Calculated properties

Formula, Symmetry, System, Functional, HSE06 conduction band offset relative to silicon [eV], Hole barrier height from Si (HSE06) [eV], "HSE06 carrier barrier min(ΔEc, ΔEv) from Si [eV]"
SrCu2O2, I41/amd, "(100) surface, against: Si", "band alignment (HSE06, as a correction to r2SCAN)", 3.11, -1.06, -1.06